Simulation summary

| formula | space group | system | functional | remark | result |
|---|---|---|---|---|---|
| Ta$_{2}$NbRu | No. 225 | V$_{Ta}^{×}$, vs. pure elements, 32 atoms/cell | r²SCAN | - | E$_{form}$ 4.01 eV |
| Ni$_{2}$Pt$_{2}$Al$_{3}$Si$_{5}$ | No. 42 | - | PBEsol | - | theoretical VBM–CBM gap 0.00 eV |
| IrPtGe$_{4}$ | - | (110) thin film, ~8 Å thick, outermost Ir replaced by Pd | optB88-vdW | - | electron work function 4.85 eV |
| La4As3N | Pm-3m | - | PBEsol | doubtful: the cell and its end members may not have kept one structure | mixing enthalpy with respect to Fm-3m LaN and Fm-3m LaAs 246.4 meV atom⁻¹ |
| BaAg$_{3}$Sb$_{2}$ | No. 12 | (100) face, thickness t = 7.9 Å | HISS | doubtful: it includes the strain energy of another functional's geometry | surface energy per unit area 0.68 J/m2 |
| La$_{6}$AuAg | No. 12 | Pt$_{Ag}$, site fraction 1/4 | PBEsol | - | cell parameter a 7.473 Å; unit cell dimension b 7.514 Å; c 9.123 Å; average distance from the impurity site to the 8 nearest atoms 3.079 Å; per-atom volume change ΔV/V$_{0}$ -0.737 % |
| ThCr2Si2-type ErFe2Ge2 | I4/mmm, no. 139 | - | PBEsol+DMFT | - | long-time d-shell moment in the paramagnet (maximum over sites) 0.692 Bohr magnetons; largest equal-time local magnetic moment of any d shell 1.860 Bohr magnetons; quasiparticle mass enhancement 1.767 |
| Ca$_{2}$ZrSnS$_{6}$ | No. 14 | - | r²SCAN | - | theoretical VBM–CBM gap 1.02 eV |